First-principles data

Formula, Space group, System, Functional, Isotropic HFCC for ¹³C [MHz], "Dipolar part of the ¹³C hyperfine interaction, (A∥ − A_iso)/2 [MHz]", ∫(ρ↑ − ρ↓) dV over the atom's Voronoi cell [electrons]
4H-silicon carbide, P63mc, "pair made of vanadium substituting for Si and the C vacancy, 4H polytype, charge 0, spin 1/2, on the hexagonal site of C and the hexagonal site of Si, about Cs symmetry, nucleus: C with 3 Si at 1.86 to 1.89 Å and 1 V at 2.05 Å, 2.05 Å from the atom with the most spin, mean of 2 alike", PBEsol on HSE06 geometries, -12.9, -0.49, -0.006